Simulation summary

Within r²SCAN+U, K₃VSi₂O₇ (#63) is found to have a mean Bader basin volume (K) of 18.1 Å³, a mean Bader basin volume (V) of 8.2 Å³, a mean Bader basin volume (Si) of 2.8 Å³ and a mean Bader basin volume (O) of 15.2 Å³.
Within r²SCAN, ordered Hf₀.₇₅Zr₀.₂₅Zn₂ (#156) is found to have a mean Bader basin volume (Hf) of 17.0 Å³, a mean Bader basin volume (Zr) of 16.5 Å³ and a mean Bader basin volume (Zn) of 15.9 Å³.
Ca₂Pt₂Ga₃Ge (#8) was studied in r²SCAN, where its mean Bader basin volume (Ca) equals 13.1 Å³, its mean Bader basin volume (Pt) equals 25.3 Å³, its mean Bader basin volume (Ga) equals 18.0 Å³ and its mean Bader basin volume (Ge) equals 20.1 Å³.
Within r²SCAN, Mg4Ir2SnSi (P-6m2) is found to have a mean Bader basin volume (Mg) of 6.3 Å³, a mean Bader basin volume (Ir) of 37.1 Å³, a mean Bader basin volume (Sn) of 23.6 Å³ and a mean Bader basin volume (Si) of 20.6 Å³.
Within r²SCAN+rVV10, C₇H₈O₂S (#2) is found to have a mean Bader basin volume (C) of 9.3 Å³, a mean Bader basin volume (H) of 6.1 Å³, a mean Bader basin volume (O) of 15.4 Å³ and a mean Bader basin volume (S) of 23.5 Å³.
Within r²SCAN, RuRh₂Pt (#166) is found to have a mean Bader basin volume (Ru) of 13.3 Å³, a mean Bader basin volume (Rh) of 13.7 Å³ and a mean Bader basin volume (Pt) of 15.6 Å³.
Within r²SCAN, Sr₅Sn₂Bi (#140) is found to have a mean Bader basin volume (Sr) of 24.4 Å³, a mean Bader basin volume (Sn) of 52.2 Å³ and a mean Bader basin volume (Bi) of 67.0 Å³.
NiFe2Ti3(PO4)6 (P1) was studied in r²SCAN+U, where its mean Bader basin volume (Ni) equals 8.5 Å³, its mean Bader basin volume (Fe) equals 11.0 Å³, its mean Bader basin volume (Ti) equals 6.8 Å³, its mean Bader basin volume (P) equals 2.8 Å³ and its mean Bader basin volume (O) equals 15.2 Å³.
Within r²SCAN, K₂Cu₄Am₄S₉ (#12) is found to have a mean Bader basin volume (K) of 20.9 Å³, a mean Bader basin volume (Cu) of 13.8 Å³, a mean Bader basin volume (Am) of 19.6 Å³ and a mean Bader basin volume (S) of 27.2 Å³.
Within r²SCAN, WPd₆Ga (#123) is found to have a mean Bader basin volume (W) of 13.8 Å³, a mean Bader basin volume (Pd) of 15.3 Å³ and a mean Bader basin volume (Ga) of 12.5 Å³.
Sr2(C2HO4)2(C2O4)·2H2O (P21/c) was studied in r²SCAN+rVV10, where its mean Bader basin volume (Sr) equals 16.6 Å³, its mean Bader basin volume (H) equals 1.5 Å³, its mean Bader basin volume (C) equals 5.1 Å³ and its mean Bader basin volume (O) equals 16.1 Å³.
Sc2IrPdGa4 (Amm2) was studied in r²SCAN, where its mean Bader basin volume (Sc) equals 11.4 Å³, its mean Bader basin volume (Ir) equals 24.3 Å³, its mean Bader basin volume (Pd) equals 21.1 Å³ and its mean Bader basin volume (Ga) equals 16.4 Å³.
Cu2SbCl6 (C2) was studied in r²SCAN+U+rVV10, where its mean Bader basin volume (Cu) equals 13.9 Å³, its mean Bader basin volume (Sb) equals 19.6 Å³ and its mean Bader basin volume (Cl) equals 28.9 Å³.
Within r²SCAN, Sc₂PdCu₂ (#127) is found to have a mean Bader basin volume (Sc) of 11.0 Å³, a mean Bader basin volume (Pd) of 24.0 Å³ and a mean Bader basin volume (Cu) of 18.3 Å³.
Within r²SCAN, SrPd₃Au₉ (#12) is found to have a mean Bader basin volume (Sr) of 17.6 Å³, a mean Bader basin volume (Pd) of 15.9 Å³ and a mean Bader basin volume (Au) of 19.7 Å³.
Y₅Ru₂Ga (#140) was studied in r²SCAN, where its mean Bader basin volume (Y) equals 18.7 Å³, its mean Bader basin volume (Ru) equals 31.4 Å³ and its mean Bader basin volume (Ga) equals 38.7 Å³.
ZrGeSeS₃ (#36) was studied in r²SCAN+rVV10, where its mean Bader basin volume (Zr) equals 12.5 Å³, its mean Bader basin volume (Ge) equals 16.8 Å³, its mean Bader basin volume (Se) equals 29.6 Å³ and its mean Bader basin volume (S) equals 25.2 Å³.
Ca₃Pd₂Sb₂ (#57) was studied in r²SCAN, where its mean Bader basin volume (Ca) equals 14.8 Å³, its mean Bader basin volume (Pd) equals 26.1 Å³ and its mean Bader basin volume (Sb) equals 36.9 Å³.
Within r²SCAN, YHfRu₂ (#123) is found to have a mean Bader basin volume (Y) of 14.1 Å³, a mean Bader basin volume (Hf) of 13.1 Å³ and a mean Bader basin volume (Ru) of 22.6 Å³.
Within r²SCAN, Na₂Cd(SO₄)₂ (#15) is found to have a mean Bader basin volume (Na) of 8.7 Å³, a mean Bader basin volume (Cd) of 14.0 Å³, a mean Bader basin volume (S) of 3.5 Å³ and a mean Bader basin volume (O) of 15.4 Å³.
Gd₂YIrAu₂In₃ (#38) was studied in r²SCAN, where its mean Bader basin volume (Gd) equals 18.1 Å³, its mean Bader basin volume (Y) equals 16.0 Å³, its mean Bader basin volume (Ir) equals 25.7 Å³, its mean Bader basin volume (Au) equals 29.8 Å³ and its mean Bader basin volume (In) equals 22.0 Å³.
Within r²SCAN, BaZnAl (#187) is found to have a mean Bader basin volume (Ba) of 31.2 Å³, a mean Bader basin volume (Zn) of 31.8 Å³ and a mean Bader basin volume (Al) of 26.9 Å³.
Within r²SCAN, V₉Te₈ (#1) is found to have a mean Bader basin volume (V) of 12.8 Å³ and a mean Bader basin volume (Te) of 34.8 Å³.
LaYFe₂Ge₄ (#6) was studied in r²SCAN, where its mean Bader basin volume (La) equals 21.9 Å³, its mean Bader basin volume (Y) equals 16.6 Å³, its mean Bader basin volume (Fe) equals 14.0 Å³ and its mean Bader basin volume (Ge) equals 21.8 Å³.
C₄H₈Cl₂O₂Sn (#14) was studied in r²SCAN+rVV10, where its mean Bader basin volume (Sn) equals 14.8 Å³, its mean Bader basin volume (H) equals 6.6 Å³, its mean Bader basin volume (C) equals 9.9 Å³, its mean Bader basin volume (O) equals 16.3 Å³ and its mean Bader basin volume (Cl) equals 30.0 Å³.
FeHfBr₆ (#15) was studied in r²SCAN+U+rVV10, where its mean Bader basin volume (Fe) equals 11.8 Å³, its mean Bader basin volume (Hf) equals 12.4 Å³ and its mean Bader basin volume (Br) equals 34.8 Å³.
Within r²SCAN, RhPdZn₆ (#69) is found to have a mean Bader basin volume (Rh) of 17.2 Å³, a mean Bader basin volume (Pd) of 16.9 Å³ and a mean Bader basin volume (Zn) of 12.8 Å³.
Within r²SCAN, Ta₂MnFeIr₂Zn₂ (#115) is found to have a mean Bader basin volume (Ta) of 13.5 Å³, a mean Bader basin volume (Mn) of 12.0 Å³, a mean Bader basin volume (Fe) of 12.1 Å³, a mean Bader basin volume (Ir) of 21.1 Å³ and a mean Bader basin volume (Zn) of 11.6 Å³.
Pd7Cu4Ga (P-3m1) was studied in r²SCAN, where its mean Bader basin volume (Pd) equals 15.6 Å³, its mean Bader basin volume (Cu) equals 11.1 Å³ and its mean Bader basin volume (Ga) equals 11.0 Å³.
Within r²SCAN, CaRh₂Bi₂ (#11) is found to have a mean Bader basin volume (Ca) of 15.4 Å³, a mean Bader basin volume (Rh) of 23.6 Å³ and a mean Bader basin volume (Bi) of 27.4 Å³.
Within r²SCAN, SrCuAl (#129) is found to have a mean Bader basin volume (Sr) of 24.8 Å³, a mean Bader basin volume (Cu) of 36.0 Å³ and a mean Bader basin volume (Al) of 13.1 Å³.
Mn₅Si₃ (#65) was studied in r²SCAN, where its mean Bader basin volume (Mn) equals 11.0 Å³ and its mean Bader basin volume (Si) equals 13.8 Å³.